1. Sr4IrRuO8 (space group Cmmm): DFT-r2SCAN theoretical band gap 0.00 eV